With transition-state theory on RPBE//r2SCAN+rVV10, we obtain for the reaction AsH2C(CH3)3(g) → AsHC(CH3)3* + H* (dissociative adsorption) at the two atoms of the upper terrace's last dimer (bare Si and bare Si) on otherwise H-passivated Si(001)-2×1 surface with rebonded SB steps (4.73 nm² supercell) (remark: r2SCAN+rVV10 missed its lab check on barriers) a log10 of the rate constant of crossing the barrier in s⁻¹ (from the adsorbed state, 400 °C) of 10.5, a log10 of the rate constant of crossing the barrier in s⁻¹ (from the adsorbed state, 600 °C) of 11.0, a log10 of the rate constant of crossing the barrier in s⁻¹ (from the adsorbed state, 800 °C) of 11.4 and a log10 of the rate constant of crossing the barrier in s⁻¹ (from the adsorbed state, 1000 °C) of 11.7.